Computed values

When SrCaNCl (Imma) is calculated with r2SCAN+rVV10, the net magnetization is 0.00 Bohr magnetons per atom. We ran r2SCAN+U on TiW2O13P2 (P21, no. 4) and found that its cell volume per atom is 13.6 A^3/atom. When Li4C24O15N4H24Te (P1, no. 1) is calculated with r2SCAN+D4, the formation energy per atom is -0.54 eV/atom. When TiHfBa2O6 (Fm-3m, no. 225) is calculated with hybrid DFT (HSE06), the formation energy per atom is -3.34 eV/atom. We ran DFT (r2SCAN) on Ba2ScCl7 (P21) and found that its net magnetization is 0.00 Bohr magnetons per atom. We ran DFT (r2SCAN) on the (010) surface of Ag4Cd8In4TeSe15 (Pm) and found that its specific surface energy is 0.35 J m-2. When Bi3Sr6O (Cmc21, no. 36) is calculated with r2SCAN+rVV10, the net magnetization is 0.00 Bohr magnetons per atom. We ran BEEF-vdW, on RPBE's structures on the (101) face of ZrHf5S8 (Pm, no. 6) and found that its H adsorption energy (BEEF-vdW) is -1.05 eV. We ran DFT (r2SCAN) on the (100) face of Al5Tm3O12 garnet and found that its specific surface energy is 2.03 J m-2. When In3Ni (P-3m1, no. 164) is calculated with DFT (r2SCAN), the shear modulus μ is 33 GPa and the Young's modulus of elasticity is 85 GPa. We ran r2SCAN+rVV10 on AgRhMg2Sb2 (I-42d, no. 122) and found that its net magnetization is 0.00 Bohr magnetons per atom. When Cu5ZnGe5O18C (P1, no. 1) is calculated with r2SCAN+U, the calculated band-gap energy is 2.35 eV. When BaNiSi (P213) is calculated with DFT (r2SCAN), the average vacancy-set energy is 2.00 eV. We ran DFT (PBEsol) on Ba3GaTe4Br (I4/mcm) and found that its volumetric mass density is 5.76 g/cm³ and its energy relative to the most stable decomposition products is 21 meV per atom. When α-NaFeO2 (R-3m) is calculated with r2SCAN+U, the shear modulus μ is 81 GPa and the Young's modulus of elasticity is 200 GPa. We ran DFT (r2SCAN) on SrZn5 (P6/mmm) and found that its compression modulus is 65 GPa.